Crystal & System & Method & Remark & Result \\
\hline
N/Al(111) with 7.3 N atoms nm⁻² adsorbed on the originally clean surface & removal of one surface atom as Al(g), 0.83 nm² cell & rev-vdW-DF2//r²SCAN+rVV10 & not checked against measurements; a rebuilt layer, which a real surface needn't reach; an upper bound & energy of removal at the most favourable site found, using surface ligands where any are needed 3.38 eV \\
Si(110) slab with H atoms on the remaining surface sites & gain peak (mostly the scissor of PH2 bonded to Si) in the infrared difference spectrum (after less before, reacting groups only, field normal to the surface, 20 cm-1 line width) of the step PH3(g) → PH2* + H* (at two bonded surface atoms (bare Si and bare Si)), 1.3 nm² cell & r²SCAN+rVV10 & not checked against measurements; this method's intensities are noisy on Si and Ge, and weak ones by twofold or more; the product may have lower forms & IR intensity increase ΔI per cell, as one line of the same peak height 1.4 km/mol \\